Calculated properties

| crystal | system | method | remark | mean Mg polar displacement along the a axis [Å] | avg. Mg polar shift ∥ b [Å] | polar displacement parallel to c averaged over magnesium sites [Å] | formal-charge ionic polarization [μC/cm2] |
|---|---|---|---|---|---|---|---|
| Be-doped rock-salt MgO (4 Be replacing Mg in 16 formula units) | lowest arrangement found, stress-free, space group Pmn21, pseudocubic axes a ≤ b ≤ c | PBEsol | not checked against measurements; includes local shifts around the defects | 0.082 | 0.082 | 0.000 | 41.8 |